Calculated properties

We ran r2SCAN on Mn on N's site in TiAlN2 (space group I41/amd) (an ordered alloy) and found that its QTAIM atomic charge q(Mn) is -1.51 e, its local magnetic moment on Mn is 0.0 Bohr magnetons, its relaxation volume is 12.4 Å3, its shortest manganese-titanium distance is 2.00 Å, its shortest manganese-aluminum distance is 2.13 Å and its shortest manganese-nitrogen distance is 2.15 Å.
When a lone Mn atom on a free-standing graphene membrane with a divacancy, 4 of its perimeter carbon atoms being replaced by N (adsorbed state, relaxed) is calculated with r2SCAN+rVV10, the Bader effective charge of Mn, positive for electron loss is 1.48 e, the Hirshfeld spin moment of Mn is 3.18 Bohr magnetons, the net spin magnetization is 3 Bohr magnetons and the r_min(Mn–N) is 1.90 Å.
When single Mn atom on Se-deficient freestanding monolayer 1H-MoSe₂, one Se atom removed from the top surface (in its adsorbed configuration, reached from the upper face) is calculated with r2SCAN+rVV10, the Bader effective charge of Mn, positive for electron loss is 0.60 e, the Hirshfeld spin moment of Mn is 4.08 Bohr magnetons, the net spin magnetization is 3 Bohr magnetons and the r_min(Mn–Mo) is 2.65 Å.
We ran r2SCAN+rVV10 on Mn/h-BN free-standing monolayer with a pentagon-heptagon grain boundary, tilt angle 21.8°, homoelemental N-N bonds (one Mn atom) (in its adsorbed configuration, reached from the upper face) and found that its Bader effective charge of Mn, positive for electron loss is 0.08 e, its Hirshfeld spin moment of Mn is 5.00 Bohr magnetons, its net spin magnetization is 5 Bohr magnetons, its r_min(Mn–N) is 3.25 Å and its r_min(Mn–B) is 3.54 Å.
When Mn replacing Al in ruthenium aluminide (space group Pm-3m) is calculated with r2SCAN, the QTAIM atomic charge q(Mn) is 0.73 e, the local magnetic moment on Mn is 2.98 Bohr magnetons, the relaxation volume is -0.3 Å3, the shortest manganese-ruthenium distance is 2.57 Å and the shortest manganese-aluminum distance is 2.98 Å.